PBEsol gives LaIn2Al2 intermetallic (I4/mmm, #139) an energy of formation of -0.26 eV/atom.

PET-OMat-S (machine-learned potential) gives CaAg2Sn intermetallic (P4/mmm, #123) a bulk modulus of 52 GPa.

r2SCAN+D4 predicts that Sr2NaO2Br (R-3m, #166) (remark: doubtful) has a hole mass (harmonic mean over directions) of 4.611 m_e.

PET-OMat-S (machine-learned potential) predicts that Heusler Co2FeSn has a volume of 13.4 Å³/atom.